Ru transport along the coincidence interface of Mo(110) with TiN(111), Ti-terminated, domain-matched at 14:13 surface unit cells, 0.8° twist, TiN carrying strains of 0.2% and -2.7% | RPBE (remark: the same calculation in r2SCAN missed its lab check; an idealized interface; may depend on the cell's width) | activation energy in the easiest direction minus the bulk value 0.11 eV | difference between grain-boundary and bulk activation energies plus segregation energy (lowest-barrier direction) -0.48 eV
S diffusion along the Σ17 (410)[001] symmetric tilt grain boundary in fcc Cu | DFT (PBEsol) (remark: the same calculation in r2SCAN missed its lab check; may depend on the cell's width) | activation energy in the easiest direction minus the bulk value -0.97 eV | difference between grain-boundary and bulk activation energies plus segregation energy (lowest-barrier direction) -1.91 eV
O diffusion along the Σ13 (431)[-111] symmetric tilt grain boundary in bcc Mo | DFT (PBEsol) (remark: the same calculation in r2SCAN missed its lab check; the path in the bulk is nearly flat, and its top is unsure) | activation energy in the easiest direction minus the bulk value 0.74 eV
Cl diffusion along the Σ5 (210)[001] symmetric tilt grain boundary in fcc Ag | RPBE (remark: the same calculation in r2SCAN missed its lab check; may depend on the cell's width) | activation energy in the easiest direction minus the bulk value -0.46 eV | difference between grain-boundary and bulk activation energies plus segregation energy (lowest-barrier direction) -1.05 eV
intergranular diffusion of S along the Σ5 (001) twist grain boundary of fcc Ir | DFT (PBEsol) (remark: the same calculation in r2SCAN missed its lab check; may depend on the cell's width) | activation energy in the easiest direction minus the bulk value -0.53 eV | difference between grain-boundary and bulk activation energies plus segregation energy (lowest-barrier direction) -2.15 eV
zinc diffusion along the CSL heterointerface of Cu(111) and Ti(0001), surface cell ratio 4:3, misorientation 30°, Ti strain ε1 = -0.6%, ε2 = -0.6% | RPBE (remark: the same calculation in r2SCAN missed its lab check; an idealized interface; may depend on the cell's width) | activation energy in the easiest direction minus the bulk value -0.36 eV | difference between grain-boundary and bulk activation energies plus segregation energy (lowest-barrier direction) -0.39 eV